Computed values

Q: What does DFT (r2SCAN) give for HfSiO (P4/nmm)?
A: The net moment is 0.00 μB/atom.

Q: What does hybrid DFT (HSE06) give for Ge3Te2O12 (R-3)?
A: The net moment is 0.00 μB/atom.

Task: estimate the DFT (r2SCAN) result for La2NSe (P4/nmm).
Answer: net moment 0.00 μB/atom

Q: What does r²SCAN+rVV10 give for Cs2Cu2SnSe4 (cesium copper tin selenide) (Ibam)?
A: The net moment is 0.00 μB/atom.